DFT results

Crystal & Case & Method & Remark & Result \\
\hline
4H-gallium(II) selenide & point defect Cd$_{\mathrm{Ga}}$ (site 2 of 4), with 4.17% cadmium & rVV10 & doubtful & total magnetic moment per cell 0.118 μB; maximum atom-resolved spin moment 0.015 μB \\
AlOCl (aluminum oxide chloride) & neutral point defect V$_{\mathrm{Al}}$ in a sheet, cell size N$_{atoms}$ = 24 & DFT-r2SCAN & doubtful & total magnetic moment per cell 3 μB \\